{"formula": "BaFe10NiO19Tc", "sg": "#186", "xc": "r2SCAN", "shear elastic modulus [GPa]": 77, "Young's modulus (Y) [GPa]": 201}